DFT results

When IrF(ads) on H-precovered Ir(211) with an H areal density of 5.5 × 10^14 cm⁻² (simulation cell of 1.09 nm² in the surface plane) is calculated with rev-vdW-DF2, the nearest-neighbor distance from adsorbate Ir to surface Ir is 2.55 Å and the d(Ir–F) in the adsorbate is 1.89 Å.